Simulation summary

Crystal  Space group  Case  Functional  Magnetic moment [μB per atom]
AlCoO$_{4}$  Cmmm, No. 65  -  PBEsol  0.31
CoNiSi  Pnma  (110) surface, 8.8 Å film  HSE06  0.55
Al$_{4}$Fe$_{5}$Si  P4/mmm, No. 123  (110)-oriented surface, film thickness 4.0 Å  HSE06  1.34
PrBa$_{2}$SbO$_{6}$  R$\bar{3}$, No. 148  -  HSE06  0.20
Ti2Fe3Pt4  C2/m  (001) surface, 7.7 Å film  BEEF-vdW  0.93
Co$_{4}$IrRu$_{2}$  R3m, No. 160  (11$\bar{2}$0)-oriented surface, film thickness 6.5 Å  r2SCAN  1.35
In$_{6}$TiSc$_{5}$  Immm, No. 71  -  HISS  0.32
Ag$_{3}$Ti$_{2}$  P4/nmm, No. 129  (110)-oriented surface, film thickness 4.7 Å  HSE06  0.73